Task: estimate the r²SCAN result for interstitial H near the interface of SiO2 on Si(001) (model 3) (8.3 Å into the Si from interface 1, bonded to 2 Si at charge +1, bonded to 1 Si at charge -1) (remark: one site in one model; the same calculation in HSE06 missed its lab check).
Answer: thermodynamic transition level ε(+1/-1) relative to the Si valence band maximum 0.54 eV

Q: What does HISS give for an O vacancy near the interface of HfO2/SiO2 on Si(001) (0.9 Å into the amorphous SiO2 from interface 4, the lower (001) face of Si against SiO2, at a site bonded to 2 Si) (remark: one site in one model; one charge is only metastable; not converged with the cell's size; the same calculation in HSE06 missed its lab check)?
A: The thermodynamic transition level ε(+2/0) relative to the Si valence band maximum is -0.13 eV.

Q: What does HSE06 give for a Si vacancy with added 2 H near the interface of Si3N4 on Si(001) (3.8 Å into the Si from interface 1) (remark: one site in one model; this method missed its lab check)?
A: The thermodynamic transition level ε(+2/+1) relative to the Si valence band maximum is 0.06 eV, the thermodynamic transition level ε(+1/0) relative to the Si valence band maximum is 0.46 eV and the thermodynamic transition level ε(0/-1) relative to the Si valence band maximum is 0.83 eV.